Computed values

| formula | symmetry | method | remark | mean electron effective mass [m_e] |
|---|---|---|---|---|
| MgCd4Se3S2 | C2 | DFT-r2SCAN | - | 0.15 |
| HfPt2Se6 | R-3, No. 148 | r2SCAN+D3(BJ)-ATM | - | 0.74 |
| SrCaSn2O6 | Imm2, No. 44 | DFT-PBEsol | - | 0.36 |
| Al2CO | I-42d, No. 122 | DFT-PBEsol | - | 0.37 |
| K2LuTlI6 | R3, No. 146 | DFT-PBEsol | - | 0.63 |
| SrCaSn4Se6 | C2/m, No. 12 | optB86b-vdW | doubtful | 0.17 |
| BaSr2CaSeS3 | Pm, No. 6 | optB88-vdW | doubtful | 0.41 |
| HfZrTi2S8 | P3m1, No. 156 | rev-vdW-DF2 | doubtful: the gap is so narrow that the bands may be inverted | 0.82 |